Calculated properties

Task: estimate the DFT (PBEsol) result for Sc₄Au₂TlCd in P4/mmm ((1,1) superlattice).
Answer: K0 89 GPa